Calculated properties

formula & symmetry & case & functional & remark & result \\
\hline
monoclinic Bi3GaO6 & P2_1/c, #14 & N-for-O substitution (site 2 of 3), site fraction 1/24 & DFT-LDA & - & net spin moment of the cell 1 μB; largest spin moment on one atom 0.481 μB \\
tetragonal Cu2CdSnTe4 & I-42m, #121 & Fe-for-Cu substitution, 25% Fe-doped & r2SCAN meta-GGA & doubtful: the moment doesn't fit the electron count, so bands are partly filled on this k-mesh & net spin moment of the cell 3.125 μB; largest spin moment on one atom 3.073 μB \\
orthorhombic FeAsO4 (ferric arsenate) & Pmn2_1, #31 & Pb-for-Fe substitution, site fraction 1/4 & vdW-DF2 & not the ground state & net spin moment of the cell 14 μB; largest spin moment on one atom 3.820 μB \\
tetragonal Na3WO4Cl & P4/nmm, #129 & P-for-O substitution, site fraction 1/16 & DFT (PBEsol) & - & net spin moment of the cell 1 μB; largest spin moment on one atom 0.405 μB \\
hexagonal La3MnGaSe7 & P6_3, #173 & Te-for-Se substitution (site 2 of 3), site fraction 1/28 & SOGGA & not the ground state & net spin moment of the cell 20 μB; largest spin moment on one atom 4.215 μB \\
L12 Pd3Sn & Pm-3m & Mo substituting for Sn, 1 in 8 & r2SCAN-L & doubtful: the moment doesn't fit the electron count, so bands are partly filled on this k-mesh & net spin moment of the cell 1.851 μB; largest spin moment on one atom 1.352 μB \\
cubic Nb3In & Pm-3n, #223 & Fe-for-Nb substitution, site fraction 1/24 & DFT (PBEsol) & doubtful & net spin moment of the cell 1.746 μB \\
tetragonal CaPbTi2O6 & P4mm, #99 & neutral antisite Ca on the Ti sublattice (site 2 of 2), 40-atom supercell & r2SCAN meta-GGA & doubtful & net spin moment of the cell 0.213 μB; largest spin moment on one atom 0.060 μB \\
ZrV2O7 & Pa-3 & Ti substituting for V, 1 in 8 & r2SCAN meta-GGA & - & net spin moment of the cell 0.998 μB; largest spin moment on one atom 0.246 μB \\
Al7N2As5 & Cm & Cd substituting for Al (site 4 of 4), 1 in 14 & r2SCAN meta-GGA & doubtful & net spin moment of the cell 0.256 μB; largest spin moment on one atom 0.044 μB \\
cubic double perovskite strontium aluminum tantalate & - & Pb-for-Ta substitution, site fraction 1/4 & HSE06 hybrid DFT & doubtful & net spin moment of the cell 1 μB \\
cubic Rb2PoBr6 & Fm-3m, #225 & In-for-Po substitution, site fraction 1/4 & DFT-LDA & doubtful & net spin moment of the cell 0.449 μB; largest spin moment on one atom 0.051 μB \\